{"formula": "Mn5B2", "sg": "C2/c", "case": "+2% uniaxial strain parallel to [010]", "xc": "HSE12s", "remark": "doubtful: the result may owe much to the strain of another method's geometry", "D(E) averaged from about 0.4 eV below to about 0.4 eV above E_F [states/eV per atom]": 0.326, "near-E_F spin polarization [%]": -30.94, "largest atomic spin magnetic moment [μB]": 3.427}
{"formula": "Co5RuAl6", "sg": "Cmmm", "xc": "vdW-DF3-opt1", "D(E) averaged from about 0.4 eV below to about 0.4 eV above E_F [states/eV per atom]": 0.352}
{"formula": "ordered Zn0.75Cd0.25IrRhAl", "sg": "P-43m", "xc": "optB88-vdW", "remark": "doubtful", "D(E) averaged from about 0.4 eV below to about 0.4 eV above E_F [states/eV per atom]": 0.334}
{"formula": "ordered Mg0.5Cd0.5Y3Si2", "sg": "P4/mmm", "case": "in the unit cell of MgCdY6Al4", "xc": "DFT-HSE06", "D(E) averaged from about 0.4 eV below to about 0.4 eV above E_F [states/eV per atom]": 0.629}
{"formula": "ordered NiAl0.5In0.5", "sg": "Pmma", "case": "applied [010]–[100] shear of +2.4%", "xc": "DFT-PBEsol", "D(E) averaged from about 0.4 eV below to about 0.4 eV above E_F [states/eV per atom]": 0.471, "strain energy per atom [meV/atom]": 1.383, "shear stress [GPa]": 1.233}
{"formula": "Ti3Si5C8", "sg": "P3m1", "xc": "rev-vdW-DF2", "D(E) averaged from about 0.4 eV below to about 0.4 eV above E_F [states/eV per atom]": 0.455, "near-E_F spin polarization [%]": 4.71, "largest atomic spin magnetic moment [μB]": 0.219}
{"formula": "MgTi3Fe8", "sg": "R3m", "xc": "DFT-r2SCAN", "remark": "doubtful", "D(E) averaged from about 0.4 eV below to about 0.4 eV above E_F [states/eV per atom]": 0.557, "near-E_F spin polarization [%]": -18.56, "largest atomic spin magnetic moment [μB]": 2.497}
{"formula": "RuInS4", "sg": "P2_1/c", "xc": "DFT-PBEsol", "D(E) averaged from about 0.4 eV below to about 0.4 eV above E_F [states/eV per atom]": 0.560}
{"formula": "Y10CdAg", "sg": "Pmmm", "xc": "DFT-PBEsol", "D(E) averaged from about 0.4 eV below to about 0.4 eV above E_F [states/eV per atom]": 1.404, "energy relative to the ordered I4/mmm structure [meV/atom]": -0.949}
{"formula": "TaNb2W5", "sg": "Cmcm", "xc": "DFT-r2SCAN", "D(E) averaged from about 0.4 eV below to about 0.4 eV above E_F [states/eV per atom]": 0.517, "energy relative to the ordered I4/mmm structure [meV/atom]": -6.773}
{"formula": "La2SbSe", "sg": "R-3m", "xc": "DFT-r2SCAN", "D(E) averaged from about 0.4 eV below to about 0.4 eV above E_F [states/eV per atom]": 0.446}
{"formula": "CuAl2O4", "sg": "Fd-3m", "case": "+1% uniaxial strain along [001], other dimensions held", "xc": "DFT-PBEsol", "D(E) averaged from about 0.4 eV below to about 0.4 eV above E_F [states/eV per atom]": 0.485, "near-E_F spin polarization [%]": -69.76, "largest atomic spin magnetic moment [μB]": 0.633, "strain energy per atom [meV/atom]": 0.548, "longitudinal stress in uniaxial tension (+) or compression (−) [GPa]": 2.364}
{"formula": "C2H6Cu", "sg": "P21/c", "xc": "HSE06+D3(BJ)", "D(E) averaged from about 0.4 eV below to about 0.4 eV above E_F [states/eV per atom]": 0.069}
{"formula": "V3Co2", "sg": "C2/c", "xc": "DFT-PBEsol", "D(E) averaged from about 0.4 eV below to about 0.4 eV above E_F [states/eV per atom]": 1.297}
{"formula": "TiSn3S4Se4", "sg": "Pm", "xc": "r2SCAN+rVV10", "D(E) averaged from about 0.4 eV below to about 0.4 eV above E_F [states/eV per atom]": 0.206}
{"formula": "InSnBi", "sg": "P-43m", "xc": "TM", "remark": "doubtful", "D(E) averaged from about 0.4 eV below to about 0.4 eV above E_F [states/eV per atom]": 0.557}
{"formula": "MgRuPtIn", "sg": "P4/mmm", "xc": "vdW-DF-cx", "D(E) averaged from about 0.4 eV below to about 0.4 eV above E_F [states/eV per atom]": 0.733}
{"formula": "BaTa4O6", "sg": "P4/mmm", "xc": "DFT-HSE06", "D(E) averaged from about 0.4 eV below to about 0.4 eV above E_F [states/eV per atom]": 0.131}
{"formula": "Y9In3O2", "sg": "P-3m1", "xc": "DFT-r2SCAN", "D(E) averaged from about 0.4 eV below to about 0.4 eV above E_F [states/eV per atom]": 0.791}
{"formula": "SrCu2O3", "sg": "Pmmn", "case": "biaxially strained by -0.8% in the (010) plane", "xc": "DFT-PBEsol", "D(E) averaged from about 0.4 eV below to about 0.4 eV above E_F [states/eV per atom]": 0.304, "strain energy per atom [meV/atom]": 1.064, "average in-plane stress (tensile positive) [GPa]": -1.379}
{"formula": "Rh4Ni3PtGe4", "sg": "P-43m", "case": "P = 6 GPa", "xc": "DFT-HSE06", "D(E) averaged from about 0.4 eV below to about 0.4 eV above E_F [states/eV per atom]": 0.336}
{"formula": "Ta3Si5C8", "sg": "P3m1", "xc": "mBEEF", "D(E) averaged from about 0.4 eV below to about 0.4 eV above E_F [states/eV per atom]": 0.291}
{"formula": "Ruddlesden–Popper bilayer strontium ruthenate", "sg": "I4/mmm", "xc": "DFT-PBEsol", "D(E) averaged from about 0.4 eV below to about 0.4 eV above E_F [states/eV per atom]": 0.472, "near-E_F spin polarization [%]": -14.17, "largest atomic spin magnetic moment [μB]": 0.995}
{"formula": "Ta11Cr", "sg": "Cmmm", "case": "biaxially strained by +2.4% in the (001) plane", "xc": "SCAN+rVV10", "D(E) averaged from about 0.4 eV below to about 0.4 eV above E_F [states/eV per atom]": 1.251}